DFT results

According to DFT-PBE, BaCr(BO3)(CO3) (R3c, #161) has an average volume per atom of 12 Å³ per atom.
At the r2SCAN+rVV10 level, Ba(N3)Cl (P21/m, #11) shows an average volume per atom of 19 Å³ per atom.